Simulation summary

TiSn3S7Se (space group P3m1, No. 156), -4.5% uniaxial strain along [11-20], other dimensions held / rev-vdW-DF2 / average nearest-neighbour interatomic distance: 2.530 Å / shortest Ti–neighbor distance in the first coordination shell: 2.425 Å / maximum distance from Ti to its first-shell neighbors: 2.527 Å
MnSnTa2O8 (space group C2/m, No. 12), spins alternating (001) planes / HSE06 / largest single-site spin moment (m_max): 4.561 μB